- missing N atom near the interface of an Al2O3 film on GaN(0001), 6.2 Å into the GaN from interface 2, the N face, (000-1), of GaN against Al2O3, total charge +2, reaction: H in the N vacancy → the vacancy + H on a nearby anion: r²SCAN + harmonic transition-state theory (remark: one path at one site in one model; the products have a lower arrangement; only H's modes are counted; no tunnelling; not checked against measurements) H/D KIE for the reverse step at 125 °C 4.0, H/D KIE for the reverse step at 400 °C 2.4
- CH3NC(CH3)O(a) → CH3NC(CH2)O(a) + H(a) on the Ru(10-11) facet: harmonic transition-state theory on RPBE//rev-vdW-DF2 200 °C forward rate constant, log10(k/s⁻¹) 7.6, 300 °C forward rate constant, log10(k/s⁻¹) 8.5, 400 °C forward rate constant, log10(k/s⁻¹) 9.1, log10 k_b (s⁻¹ per site, unit coverages) at 300 °C 6.3
- LiF(100), reaction Li(py)* + F* → Li vacancy + LiF(py)(g) (py = pyridine) at a top Li atom (originally bonded to 5 F), 1.18 nm² cell: HSE06-D3(BJ)//r²SCAN+rVV10 (remark: not checked against measurements) desorption energy (E_des) of the etch product 3.86 eV
- R-stacked bilayer WS2 sliding from the AbA BcB to the AbA CaC configuration, biaxial strain ε = -1%, site order: bottom to top, uppercase = anion: r²SCAN+rVV10 (remark: not checked against measurements) maximum shear stress along the interlayer sliding path 431 MPa, monolayer 2D elastic constant C11 171.0 N/m, monolayer 2D elastic constant C12 37.5 N/m